Calculated properties

- C at the [1-210](10-13) STGB in hcp Ru (tilt axis [1-210], boundary plane (10-13)), one solute atom per 0.67 nm²: DFT-r2SCAN (remark: this method missed its lab check) segregation energy at the most stable site, relative to an interstitial site in bulk Ru (negative = favorable segregation) -1.34 eV